According to HSE06 on r2SCAN geometries, an O atom (bonded to 1 In, 1 Ga and 1 Zn; 2.61 Å from the defect) at interstitial H (charge +1; as a hydroxyl; nearest metals Ga at 2.4 Å, In at 2.6 Å, Zn at 2.8 Å, Ga at 3.2 Å and Zn at 3.3 Å) in amorphous InGaZnO4 with a low mass density of 4.75 g cm⁻³ (remark: such values missed their lab check; a learned potential made the glass) has a quadrupole coupling C_Q of ¹⁷O of 5.17 MHz.

At the transition-state theory on ωB97M-V//r2SCAN+rVV10 level, the reaction C5H9O2* + H2O → tBuCOOH + OH* at a full inhibitor layer of pivalic acid (bound by tBuCOOH + OH* → C5H9O2* + H2O; 2.8 per nm²) on amorphous SiO2 surface with an OH density of 4.1 nm⁻² (1.45 nm² cell, gas at 10 Pa) (remark: r2SCAN+rVV10 missed its lab check on layers' densities and losses; a higher saddle may lie on the way; one patch of a glass that a learned potential made; the slab has a lower form) shows a Arrhenius activation energy of the reaction from the adsorbed state (250 °C) of 0.85 eV, a log10 of the rate constant of the reaction from the adsorbed state in s⁻¹ (250 °C) of 2.3, a log10 of the reverse rate constant in s⁻¹ (250 °C) of 4.3 and a log10 of the reaction probability per collision (250 °C) of -8.6.